Computed values

1. rutile SnO2 in P42/mnm: GW (G₀W₀@PBE) calculated smallest direct gap 2.182 eV; vs measured: band gap = 3.6 eV (rutile, single crystal)
2. villiaumite (NaF), uniaxially strained by -3% along [110]: GW (G₀W₀@PBEsol) calculated smallest direct gap 10.66 eV; vs measured: unstrained NaF (Fm-3m): band gap = 11.5 eV (approximate value)
3. MgO, +1% isotropic strain within the (111) plane: HSE06@PBE calculated smallest direct gap 6.279 eV; vs measured: unstrained MgO (Fm-3m): band gap = 7.8 eV (direct)
4. trigonal HfSiC2 in P3m1, no. 156: HSE calculated smallest direct gap 2.111 eV